At the PBEsol level, tetragonal MoRuCu in I4mm, no. 107 (remark: without LO-TO splitting) shows a top optical phonon of 244 cm-1.